r2SCAN predicts that the (131) surface plane of GeTa3 (Cmcm, #63) has a surface energy of 2.40 J/m². AMSET without the carriers' screening of phonons (r2SCAN's bands fitted to HSE06's, with spin-orbit coupling) gives SSe8 (P2/c, #13) (temperature: 600, bands: hse06, carriers: electrons, doping: 19) an electron mobility at 600 K (AMSET) of 74 cm2/V·s, an AMSET electron mobility along the second-best axis at 600 K of 38 cm2/V·s, a relative contribution of polar optical phonons to electron scattering in the pure crystal at 600 K of 56 %, a 1/τ_POP (electrons, pure crystal, 600 K) of 25.9 per ps, an AMSET-calculated mobility at 600 K for an electron concentration of 10¹⁹ cm⁻³ of 43 cm2/V·s and an electron conductivity σn at 600 K (10¹⁹ electrons/cm³, AMSET) of 70 S/cm. r2SCAN gives thallium(I) arsenate (Tl3AsO4) (P63, #173) a net magnetic moment μ of 0.00 Bohr magnetons per atom. Boltzmann equation in r2SCAN gives Cs2HfLiNaO4 (P-1, #2) (temperature: 300) a lattice thermal conductivity (κxx + κyy + κzz)/3 at 300 K in r2SCAN of 0.78 W/(m K), a lowest principal lattice thermal conductivity at 300 K from the phonon Boltzmann equation with r2SCAN force constants of 0.67 W/(m K), a κL,max/κL,min at 300 K (r2SCAN, BTE) of 1.37, an average relative linewidth ⟨Γ/ω⟩ at 300 K from the r2SCAN phonon Boltzmann equation of 5.60 % and an off-diagonal share of the lattice thermal conductivity at 300 K from r2SCAN Boltzmann transport of 36.00 %. PBEsol predicts that Ti6Be2BC6 (R-3m) has a heat of formation of -0.71 eV per atom. HSE06 predicts that Ca5O13V3 (P63/m, #176) has a phonon mean free path at which the normalized cumulative κL reaches 0.5 (BTE with HSE06, T = 300 K) of 15.1 nm and a τ_4ph⁻¹/τ_tot⁻¹ for heat-carrying phonons at T = 300 K (HSE06, Boltzmann equation) of 16.0 %. DD-RSH-CAM with spin-orbit coupling predicts that MgInAlS4 (I-4) has a theoretical band-gap energy of 4.45 eV. PBEsol gives Ba16NiSi29Zn2 (Pmm2, #25) a net magnetic moment μ of 0.00 Bohr magnetons per atom. HSE06 predicts that PdPtS2 (Pmna, #53) (temperature: 300) has a largest principal value of the lattice thermal conductivity tensor at 300 K (HSE06, phonon BTE) of 55.32 W/(m K), an average isotopically pure lattice thermal conductivity at 300 K (BTE, HSE06) of 55.98 W/(m K), a τ_4ph⁻¹/τ_tot⁻¹ for heat-carrying phonons at T = 300 K (HSE06, Boltzmann equation) of 9.0 %, a phonon mean free path at which the normalized cumulative κL reaches 0.5 (BTE with HSE06, T = 300 K) of 183.6 nm, a HSE06 lattice thermal conductivity in the a direction at 300 K from the phonon BTE of 48.73 W/(m K) and a phononic thermal conductivity κph parallel to the crystallographic b axis at 300 K from the BTE at the HSE06 level of 50.51 W/(m K). perturbation theory (r2SCAN) gives MgN2Zn2 (P-3m1, #164) an electronic contribution to the dielectric constant as entered in AMSET of 7.2. r2SCAN gives Al5RhY (P4/mmm, #123) a heat of formation of -0.66 eV per atom. r2SCAN predicts that Au2BaSnTe4 (P-421c, #114) has a theoretical band-gap energy of 1.02 eV.